Ge2TeS2 [Cc] / DD-RSH-CAM / calculated widest band gap in the vicinity of the Fermi level 2.576 eV / calculated electronic gap between occupied and empty levels 2.576 eV
SnIn2Au2Sb [P-4m2], germanium incorporated on the antimony sublattice, site fraction 1/4 / DFT-r2SCAN / D(E) averaged from about 0.4 eV below to about 0.4 eV above EF 0.389 states/eV per atom
Ga3In2As4Sb [I-4m2], neutral arsenic self-interstitial, periodic cell with 30 atoms / DFT-r2SCAN / calculated electronic gap between occupied and empty levels 0.000 eV
A15 IrNb3, aluminum incorporated on the niobium sublattice, site fraction 1/24 / DFT-PBEsol / substitution energy E_sub -0.19 eV